Computed values

1. Al₃InO₆ in #146: DFT (r2SCAN) conduction-band effective mass 0.39 m₀
2. ZrHfO₄ in #59, +2.4% biaxial strain in the (001) plane, other dimensions held: DFT (PBE) conduction-band effective mass 0.92 m₀
3. SnSiO₄ in #113, on the lattice of SnGeO4: DFT (PBEsol) conduction-band effective mass 0.22 m₀
4. GaInAl₂O₆ in #146, +1.6% uniaxial strain along [11-20]: DFT (PBEsol) conduction-band effective mass 0.30 m₀
5. WMoSe4 in P-6m2, +1.6% biaxial strain in the (0001) plane: DFT-LDA conduction-band effective mass 0.52 m₀
6. HfSSe in #12: rev-vdW-DF2 (remark: doubtful) conduction-band effective mass 0.45 m₀
7. Nb₂KRbO₆ in #123, +0.8% uniaxial strain along [001]: DFT (r2SCAN) conduction-band effective mass 0.42 m₀
8. YAlN2 in P-6m2: DFT (PBEsol) conduction-band effective mass 0.14 m₀
9. As₂Sn₂O₇ in #227: DFT (PBEsol) (remark: doubtful) conduction-band effective mass 0.39 m₀
10. GaInY₂O₆ in #187: DFT (PBEsol) conduction-band effective mass 0.38 m₀
11. ZnCd₃Br₈, two-dimensional (2D) nanosheet: AM05 conduction-band effective mass 0.39 m₀
12. BaSrPb2O6 in Imm2, +3% shear strain between [100] and [010]: DFT (PBEsol) conduction-band effective mass 0.48 m₀